Compound & Case & Functional & Remark & Log10 of the uptake rate on Mo(110) over that on SiO2 (150 °C) & Log10 of the uptake rate on Mo(110) over that on SiO2 (250 °C) & Log10 of the uptake rate on Mo(110) over that on SiO2 (350 °C) \\
\hline
bare Mo(110) vs. a-SiO$_2$ (4.1 OH/nm²) & initial uptake of Mo(CO)6 after the inhibitor butanal (100 Pa; a layer with a one-molecule gap in each cell wherever it stays), at 10 Pa precursor & transition-state theory on rev-vdW-DF2//r²SCAN+rVV10 (no better than guessing on published processes) & this method missed its lab check on sticking probabilities; first steps on ideal surfaces, not a film's selectivity; one patch of a glass that a learned potential made; the slab has a lower form; this approach missed its lab check on selectivity & -14.9 & -12.7 & -11.1 \\